HISS predicts that monoclinic CdIn$_3$Mg$_2$Sc$_6$ (C2/m) has a volume of 22.3 Å3/atom.